With r²SCAN on r²SCAN+rVV10 geometries, we obtain for intact adsorbed HfCp(NMe2)3 on clean RuAl(110) surface (coverage 1.00 per nm²) (remark: partly dissociated, with a bond stretched by over 18%; at best metastable, as a reacted form is lower) an adsorbate-modified work function of 3.41 eV.

Calculations on intact adsorbed TaF5 on clean Rh(111) (coverage 1.01 per nm²) with r²SCAN on r²SCAN+rVV10 geometries yield an adsorbate-modified work function of 6.02 eV.

Calculations on reacted Si2Cl6 (split into Cl2Si (on Ir), Cl3Si (on Ir) and Cl (on Ir)) on clean Ir(111) (coverage 0.98 per nm²) with r²SCAN on r²SCAN+rVV10 geometries (remark: other products may be lower) yield an adsorbate-modified work function of 5.44 eV.

With r²SCAN on r²SCAN+rVV10 geometries, we obtain for intact adsorbed SiH2I2 on clean TiN(100) surface (coverage 0.86 per nm²) (remark: partly dissociated, with a bond stretched by over 18%) an adsorbate-modified work function of 4.49 eV.